Calculated properties

| Compound | Symmetry | System | Functional | Remark | Result |
|---|---|---|---|---|---|
| monoclinic hafnia | P2<sub>1</sub>/c, No. 14 | tantalum at the hafnium position paired with barium at the hafnium position, μ<sub>tot</sub>(q = 0) = 1 μB, μ<sub>tot</sub>(q = -1) = 0 μB, q = -1 in a metastable atomic configuration | HISS | one charge is never the lowest (negative U); such values missed their lab check | lattice relaxation energy in charge state 0, starting from the relaxed structure of charge state -1 1.40 eV; electron–phonon coupling strength (Huang–Rhys factor) in charge state 0, from the geometry of charge state -1 54; effective vibrational energy ħΩ of the charge 0 state along the 0/-1 configuration coordinate 22 meV; lattice relaxation energy in charge state -1, starting from the relaxed structure of charge state 0 1.78 eV; electron–phonon coupling strength (Huang–Rhys factor) in charge state -1, from the geometry of charge state 0 69; effective vibrational energy ħΩ of the charge -1 state along the 0/-1 configuration coordinate 23 meV |
| α-aluminum oxide | - | cobalt at the aluminum position, μ<sub>tot</sub>(q = 0) = 2 μB, μ<sub>tot</sub>(q = -1) = 3 μB, q = 0 in a metastable atomic configuration | DD-r2SCAN | a lower electronic state was found; such values missed their lab check | lattice relaxation energy in charge state 0, starting from the relaxed structure of charge state -1 1.37 eV; electron–phonon coupling strength (Huang–Rhys factor) in charge state 0, from the geometry of charge state -1 20; effective vibrational energy ħΩ of the charge 0 state along the 0/-1 configuration coordinate 61 meV; lattice relaxation energy in charge state -1, starting from the relaxed structure of charge state 0 1.47 eV; electron–phonon coupling strength (Huang–Rhys factor) in charge state -1, from the geometry of charge state 0 22; effective vibrational energy ħΩ of the charge -1 state along the 0/-1 configuration coordinate 59 meV |
| diamond cubic silicon | Fd-3m, No. 227 | substitutional bismuth dopant paired with a substitutional bismuth dopant, N↑ − N↓ equivalent to 0 μB at q = +2 and 1 μB at q = +1 | DD-r2SCAN | one charge is never the lowest (negative U); the pair isn't bound at some charges; such values missed their lab check | lattice relaxation energy in charge state +2, starting from the relaxed structure of charge state +1 0.02 eV; electron–phonon coupling strength (Huang–Rhys factor) in charge state +2, from the geometry of charge state +1 1.0; effective vibrational energy ħΩ of the charge +2 state along the +2/+1 configuration coordinate 19 meV; lattice relaxation energy in charge state +1, starting from the relaxed structure of charge state +2 0.02 eV; electron–phonon coupling strength (Huang–Rhys factor) in charge state +1, from the geometry of charge state +2 0.87; effective vibrational energy ħΩ of the charge +1 state along the +2/+1 configuration coordinate 17 meV |
| ordered Hf<sub>0.5</sub>Zr<sub>0.5</sub>O<sub>2</sub> | Pc, No. 7 | missing oxygen atom paired with silicon at the hafnium position, at an O site coordinated by 2 Hf and 1 Zr (mean distance 2.11 Å), magnetic moment 1 μB in charge state +1 and 0 μB in charge state 0, metastable configuration in charge state +1 | r²SCAN | it has rearranged away from the named sites; one charge is never the lowest (negative U); such values missed their lab check | lattice relaxation energy in charge state +1, starting from the relaxed structure of charge state 0 1.31 eV; electron–phonon coupling strength (Huang–Rhys factor) in charge state +1, from the geometry of charge state 0 41; effective vibrational energy ħΩ of the charge +1 state along the +1/0 configuration coordinate 27 meV; lattice relaxation energy in charge state 0, starting from the relaxed structure of charge state +1 1.41 eV; electron–phonon coupling strength (Huang–Rhys factor) in charge state 0, from the geometry of charge state +1 38; effective vibrational energy ħΩ of the charge 0 state along the +1/0 configuration coordinate 32 meV |